Calculated properties

Formula & Symmetry & Case & Method & Mean distance to the nearest neighbour [Å] & Distance between the film's outermost nuclei [Å] & Shortest distance between two atoms [Å] \\
\hline
PdCu$_4$ (010) & C2/m, No. 12 & 7.3 Å film & r2SCAN & 2.510 & 5.581 & 2.495 \\
Si$_3$CGe$_2$ (11$\bar{2}$0) & P3m1, No. 156 & 5.5 Å film & r2SCAN & 2.141 & 4.741 & 1.811 \\
Zr$_4$CuSe$_4$S$_4$ (001) & F$\bar{4}$3m, No. 216 & 15.6 Å film & r2SCAN & 2.501 & 13.35 & 2.324 \\
Ba$_2$Au$_6$AgZn (010) & C2/m, No. 12 & 10.3 Å film & PBEsol & 2.686 & 9.434 & 2.479 \\